Simulation summary

- the gas-phase reaction TeMe2 → TeMe + Me: a collision-limit estimate on ωB97M-V//PBE0-D3(BJ) (remark: not checked against measurements; spin-orbit coupling is treated only roughly) upper bound on log10(k∞/s⁻¹) at 200 °C -6.3, upper bound on log10(k∞/s⁻¹) at 300 °C -2.1, upper bound on log10(k∞/s⁻¹) at 400 °C 0.8
- amorphous multicomponent oxide with In, Ga and Zn cations in a mole ratio of 3:1:2, O atom (bonded to 3 In and 1 Zn; 3.72 Å from the defect) at interstitial H (charge +1; as a hydroxyl; nearest metals Zn at 2.4 Å, In at 2.5 Å, In at 2.7 Å, Ga at 3.0 Å and In at 3.0 Å): LAK on r²SCAN geometries (remark: such values missed their lab check; a learned potential made the glass; the sign means little, as η is near 1) nuclear quadrupole coupling constant C_Q of ¹⁷O -2.54 MHz
- RuAl(110) (clean surface), Cl atom (bonded to Si, and to Ru of the surface; one of 2 alike) of intact adsorbed SiH2Cl2, coverage 1.00 × 10¹⁴ cm⁻²: RPBE ΔSCF on r²SCAN+rVV10 geometries (remark: its lab check passed, but had no case like this; at best metastable, as a reacted form is lower) E_B(Cl 2p3/2) (E_F = 0, calibrated to one experimental line) 200.56 eV
- bare W(100), one impact of a neutral 15 eV He atom, incident along the normal, on a line that passes 0.53 Å from W at the top and 1.73 Å from W 1.5 Å below the top, slab at 0 K, depths below the host's highest atom, negative above it: r²SCAN molecular dynamics (remark: one trajectory, not a mean) potential energy change ΔV at 72.1 fs along the trajectory 0.60 eV
- β-Si3N4(0001) with 6.0 NH2 and 6.0 NH per nm², surface N atom (bonded to 2 H and Si, and to Hf of the adsorbate; 0.1 Å above the adsorbate-free surface's top heavy atom; one of 3 alike) beside the adsorbed product of the step N-HfCl2(NH2)* + NH3 → N-HfCl(NH2)2* + HCl (earlier: HfCl4 binds at N-H and loses Cl as HCl, then NH3 replaces the grafted group's Cl with NH2, releasing HCl), coverage 0.67 per nm²: r²SCAN+rVV10 (remark: the product may have lower forms) internuclear distance of the nitrogen-hydrogen bond 1.01 Å, internuclear distance of the nitrogen-silicon bond 1.73 Å, bond length between surface N and adsorbate Hf 2.55 Å
- amorphous multicomponent oxide with In, Ga and Zn cations in a mole ratio of 2:1:3, In atom (bonded to 5 O; 3.67 Å from the defect) at an O vacancy holding one H (charge +1; as H on metal; the missing O was bonded to 1 In, 1 Ga and 2 Zn; nearest metals Ga at 1.8 Å, Zn at 2.0 Å, Zn at 2.4 Å, In at 2.6 Å and Zn at 3.5 Å): DFT (r2SCAN) (remark: not checked against measurements; a learned potential made the glass; without the cell's charged background, about 0.2 eV higher per unit of positive charge; with the core hole its sign may differ) In 1s binding energy shift without final-state effects, relative to the In average in the defect-free film 0.09 eV, initial-state In 1s core-level binding energy shift relative to the same atom in the defect-free structure 0.07 eV
- gas-phase dissociative electron attachment e⁻ + GeHMe → GeMe⁻ + H: ωB97M-V//ωB97X-D3(BJ) (remark: not checked against measurements) thermochemical onset at 0 K 2.17 eV
- zinc blende Si0.5Ge0.5, platinum incorporated on the silicon sublattice, atomically ordered alloy, global-minimum geometry for each charge state q: hybrid DFT (HSE06) (remark: the same atoms are lower as another defect; the spin is unsure; not checked against measurements) formation energy change ΔE_form of the defect in charge state 0 for a -1.5% hydrostatic change in cell volume 5 meV, formation energy change ΔE_form of the defect in charge state 0 for a +1.5% hydrostatic change in cell volume -5 meV, formation energy shift for q = 0 under -2% in-plane biaxial strain on (001), energetically preferred orientation -334 meV, formation energy shift for q = 0 under +2% in-plane biaxial strain on (001), energetically preferred orientation -165 meV, ΔE_form (-1% strain, uniaxial stress ∥ [110], q = 0, most stable orientation) -75 meV, ΔE_form (+1% strain, uniaxial stress ∥ [110], q = 0, most stable orientation) -78 meV
- Li2PdGa in F-43m, cubic: TASK (remark: not checked against measurements) product of bulk resistivity and electron mean free path, ρ₀λ, for constant mean free path 8.31 ×10⁻¹⁶ Ω m²
- Nb3Se4 in P63/m, r2SCAN structure: PBEsol + Boltzmann transport with a constant mean free path (remark: not checked against measurements) transverse ordinary magnetoresistance Δρ/ρ_0 (three-axis mean, B × mean free path = 100 T·nm) 1.8 %, transverse ordinary magnetoresistance Δρ/ρ_0 (three-axis mean, B × mean free path = 1000 T·nm) 68 %, longitudinal Lorentz-force magnetoresistance Δρ/ρ_0 (three-axis mean, B × mean free path = 100 T nm) 0.88 %, longitudinal Lorentz-force magnetoresistance Δρ/ρ_0 (three-axis mean, B × mean free path = 1000 T nm) 29 %
- amorphous WO3, OH coverage 4.1 nm⁻² (native WOx model), reaction O-[C3H9Si]* + MoCl5 → O-MoCl4* + [C3H9Si]Cl at a full inhibitor layer of (dimethylamino)trimethylsilane (bound by SiMe3(NMe2) + H* → SiC3H9* + C2H7N; 2.7 per nm²), less one molecule per cell,, at a gas pressure of 10 Pa, in a 1.46 nm² simulation cell: transition-state theory on optB88-vdW//r²SCAN+rVV10 (remark: not checked against measurements; an unconfirmed saddle; one patch of a glass that a learned potential made; with estimated vibrations) log10(k/s⁻¹) from the adsorbed state at 400 °C -7.0
- diffusion of the Ti self-interstitial along the coincidence interface of C54 TiSi2(001) with Ru(0001), matched at 1:3 surface cells, rotated by 29.9°, Ru strained by 2% and 1.4%, with a the shortest axis and c the longest: DFT (r2SCAN) (remark: this method missed its lab check; an idealized interface; metastable, as the host can rebuild around the defect; the defect's lowest form includes an antisite, and might come apart) segregation energy referenced to the identical defect in bulk TiSi2 (negative values favor segregation) -0.59 eV
- m-ZrO2, hydrogen at an interstitial site complexed with lanthanum incorporated on the zirconium sublattice, charge -2, C1 symmetry, local vibrational mode: the 3rd highest of 3: DFT (r2SCAN) ¹⁶O → ¹⁸O isotope shift of the harmonic frequency for an O atom 2.32 Å from the defect H atom -3.2 cm^-1
- isolated neutral H–In atom pair, lowest state found, impact parameter b = 0, vs. E_cm: scalar-relativistic MP2 (remark: not checked against measurements) classical turning point at 1000 eV 0.1993 Å, classical turning point at 3000 eV 0.1067 Å
- SiHI2* → SiHI* + I* on the Si-terminated tetragonal MoSi2(112) surface: optB88-vdW//rev-vdW-DF2 (remark: not checked against measurements) reaction energy with each species adsorbed separately -0.42 eV
- C1 (CaF2-type) NiSi2 with Ni substituted on Si sites at the Σ11 (113)[1-10] symmetric tilt grain boundary, one antisite atom per 0.72 nm²: RPBE (remark: not checked against measurements) Rice-Wang change in cleavage energy per antisite atom, negative when the antisite atom embrittles, with the atom kept in the surface site it has on cleavage 1.12 eV
- 180° ferroelectric domain wall lying in the (11-20) plane of wurtzite SiC, armchair IDB, ε_11 = ε_22 = +4% (3 = polar axis): r²SCAN+rVV10 (remark: not checked against measurements) domain-wall energy 443.7 mJ/m², activation energy per unit area for moving the entire domain wall one step 502.4 mJ/m², electric field at which the barrier to whole-wall motion vanishes at 0 K 33 MV/cm, ΔP between the adjacent domains 353.5 μC/cm2
- α-cristobalite SiO2 (101) with silanol number α_OH = 4.9 nm⁻² (single silanols), C atom (in a molecule with no bond to the surface; bonded to H, 2 C and Ru; C-C 1.41 to 1.42 Å, C-Ru 2.22 Å; one of 6 alike) of intact adsorbed (benzene)(1,3-cyclohexadiene)ruthenium, coverage 0.61 × 10¹⁴ cm⁻²: r²SCAN ΔSCF on r²SCAN+rVV10 geometries (remark: its lab check passed, but had no case like this) C 1s core-electron binding energy (CEBE) from the adsorbate-free substrate's vacuum level on a scale anchored to one measured line 290.39 eV
- CH2N* ⟶ CH2* + N* at the Al-terminated (110) facet of γ-phase TiAl: r²SCAN+rVV10//rev-vdW-DF2 (remark: not checked against measurements; the slab's lower magnetic state isn't used) reaction energy with each species adsorbed separately -1.22 eV
- fluorine incorporated in place of oxygen in an amorphous In-Zn-O network (In-to-Zn ratio of 1 to 3), relative to half a molecule each of F2 and O2, electron chemical potential at the CBM, O site with original nearest neighbours Zn at 1.92, 2.15 Å and In at 2.17, 2.43 Å: DFT (r2SCAN) (remark: a learned potential made the glass; not checked against measurements; one site in one model) ΔE_f (charge +1) -1.44 eV
- reaction RuOCl2(g) + e⁻ → RuCl2(g) + O⁻(g): CCSD(T)//ωB97X-D3(BJ) (remark: not checked against measurements; some of this molecule's thresholds have a large triples correction; a ground state's spin is unsure; spin-contaminated) thermochemical onset at 0 K 2.98 eV
- gas-phase reaction Rh(acac)(cod) → Rh(CH3)(cod) + CH3C(O)CHCO, acac: acetylacetonate, cod: 1,5-cyclooctadiene: ωB97M-V//PBE0-D3(BJ) (remark: not checked against measurements) reaction enthalpy at 298 K 304.8 kJ/mol
- NiAl in Pm-3m, cubic, rhenium incorporated on the aluminum sublattice: DFT (r2SCAN) (remark: it's magnetic in only some functionals) ΔV_rel, 216-site supercell 3.5 Å^3, shortest defect–Ni distance 2.50 Å, Bader charge of the Re defect atom -0.63 e, μ_Re of the defect atom (local, > 0 if aligned with the cell moment) 0.65 μ_B
- wurtzite ZnO, zinc vacancy, charge +1, spin 3/2, about C3v symmetry, nucleus: O with 4 Zn at 1.95 to 1.98 Å, 3.04 Å from the atom with the most spin, mean of 6 alike: hybrid DFT (HSE06) N_p↑ − N_p↓ in the atom's PAW sphere 0.028 electrons